Q: What does DFT (PBEsol) give for Ge2SiN4 in Pm (+1.2% shear strain between [001] and [010])?
A: The strain energy is 0.376 meV/atom and the τ is 0.859 GPa.

Q: What does SevenNet-l3i5 (machine-learned potential) give for rhombohedral CuInC2O6 in R-3, #148 (+1.5% biaxial strain parallel to (0001))?
A: The strain energy is 2.930 meV/atom and the avg. in-plane stress (+ = tension) is 2.885 GPa.

Task: estimate the PET-OMAD-S (machine-learned potential) result for InGaZnO4 in R3m (-4.5% uniaxial strain along [0001]).
Answer: strain energy 12.93 meV/atom and uniaxial normal stress (compression negative) -7.634 GPa

Q: What does PET-OMat-S+D3(BJ) (machine-learned potential) give for zinc-blende GaSb in F-43m, #216 (under biaxial strain of +1.5% in the (110) plane, other dimensions fixed)?
A: The strain energy is 4.658 meV/atom and the avg. in-plane stress (+ = tension) is 1.700 GPa.

Q: What does DFT (PBE) give for monoclinic GeSi2O6 in C2, #5 (under biaxial strain of -2.25% in the (100) plane, other dimensions fixed)?
A: The strain energy is 4.955 meV/atom and the avg. in-plane stress (+ = tension) is -2.419 GPa.

Task: estimate the DFT (PBEsol) result for rhombohedral ordered LiTa0.5Nb0.5O3 in R-3, #148 (uniaxial strain ∥ [11-20]: -0.5%).
Answer: strain energy 0.249 meV/atom and uniaxial normal stress (compression negative) -1.100 GPa

Task: estimate the MACE-MPA-0 (machine-learned potential) result for HfO2 in Pca21 (+1% uniaxial strain along [100]).
Answer: strain energy 1.049 meV/atom and uniaxial normal stress (compression negative) 2.936 GPa

Task: estimate the GFN1-xTB (tight binding) result for monoclinic cobalt nickel silicide Co3NiSi8 in C2/m, #12 (uniaxial strain ∥ [001]: -1.2%).
Answer: strain energy 0.683 meV/atom and uniaxial normal stress (compression negative) -1.404 GPa

Task: estimate the PET-OMat-S (machine-learned potential) result for trigonal Ir2TlPb2 intermetallic in P-3m1, #164 (uniaxial strain ∥ [0001]: +2.4%).
Answer: strain energy 1.361 meV/atom and uniaxial normal stress (compression negative) 0.831 GPa

Q: What does DFT (PBE) give for rhombohedral cesium lanthanum sulfide CsLaS2 in R-3m, #166 (under biaxial strain of +3% in the (0001) plane, other dimensions fixed)?
A: The strain energy is 14.79 meV/atom and the avg. in-plane stress (+ = tension) is 2.461 GPa.

Task: estimate the PET-OMat-S (machine-learned potential) result for orthorhombic Ni3Ag3Al2 intermetallic in Pmm2, #25 (-1% biaxial strain parallel to (001)).
Answer: strain energy 1.277 meV/atom and avg. in-plane stress (+ = tension) -1.441 GPa

Task: estimate the Stillinger-Weber (force field) result for rhombohedral ordered Hg0.5Zn0.5Te in R3m, #160 (+1.2% biaxial strain parallel to (0001)).
Answer: strain energy 2.378 meV/atom and avg. in-plane stress (+ = tension) 1.018 GPa

Task: estimate the CHGNet 0.3.0 (machine-learned potential) result for monoclinic vanadium oxide V6O13 in C2/m, #12 (-1% biaxial strain parallel to (001)).
Answer: strain energy 2.034 meV/atom and avg. in-plane stress (+ = tension) -2.651 GPa

Task: estimate the EAM (force field) result for monoclinic Fe7Ni intermetallic in C2/m, #12 (under biaxial strain of +2% in the (001) plane, other dimensions fixed).
Answer: strain energy 13.38 meV/atom and avg. in-plane stress (+ = tension) 8.817 GPa

Task: estimate the DFT (PBE) result for rock-salt LaAs in Fm-3m (-2.4% biaxial strain in the (001) plane).
Answer: strain energy 19.58 meV/atom and avg. in-plane stress (+ = tension) -4.642 GPa

Task: estimate the DFT (PBEsol) result for orthorhombic magnesium tin antimonide Mg14SnSb in Amm2, #38 (-0.8% biaxial strain parallel to (001)) (remark: doubtful).
Answer: strain energy 0.879 meV/atom

Task: estimate the PET-OMAD-S (machine-learned potential) result for orthorhombic SiO2 in Ima2, #46 (shear strain of +3% between the [001] and [100] directions).
Answer: strain energy 0.982 meV/atom and τ 0.557 GPa

Q: What does r2SCAN+rVV10 give for orthorhombic SnGe2N4 in Imma, #74 (-2% biaxial strain parallel to (001))?
A: The strain energy is 11.17 meV/atom and the avg. in-plane stress (+ = tension) is -8.490 GPa.

Task: estimate the PET-OMat-S (machine-learned potential) result for trigonal Ga5AlP4As2 in P3m1, #156 (uniaxial strain ∥ [11-20]: +1.6%).
Answer: strain energy 1.833 meV/atom and uniaxial normal stress (compression negative) 1.612 GPa

Q: What does DFT (LDA) give for trigonal GeBi2Sb2Te7 in P-3m1, #164 (uniaxial strain ∥ [11-20]: -3%)?
A: The strain energy is 5.636 meV/atom and the uniaxial normal stress (compression negative) is -1.967 GPa.

Q: What does DFT (PBEsol) give for monoclinic ordered Sn0.5Si0.5O2 in Pc, #7 (+1.5% biaxial strain parallel to (001))?
A: The strain energy is 0.267 meV/atom and the avg. in-plane stress (+ = tension) is 0.421 GPa.

Task: estimate the r2SCAN+D3(BJ) result for orthorhombic ordered MoSe1.5Te0.5 in Imm2, #44 (-1.5% biaxial strain parallel to (010)).
Answer: strain energy 6.674 meV/atom and avg. in-plane stress (+ = tension) -3.212 GPa

Q: What does PET-OMat-S (machine-learned potential) give for orthorhombic AuCuSn2 intermetallic in Pmma, #51 (shear strain of +3% between the [100] and [001] directions)?
A: The strain energy is 1.514 meV/atom and the τ is 0.717 GPa.

Q: What does PET-OMAD-S (machine-learned potential) give for 2H-CuInO2 in P63/mmc (+3.6% shear strain between [11-20] and [0001])?
A: The strain energy is 0.874 meV/atom and the τ is 0.625 GPa.